Computed values

PBEsol gives cubic In4HgMgS8 (F-43m) a V/N of 22.6 Å3/atom.
PBEsol predicts that corundum-type indium oxide (R-3c) (+3% biaxial strain in the (0001) plane, other dimensions held) has a nearest-neighbor distance averaged over all atoms of 2.183 angstrom, a shortest center-to-vertex distance in the O coordination polyhedron of 2.183 angstrom and a longest O–neighbour distance in the first coordination sphere of 2.301 angstrom.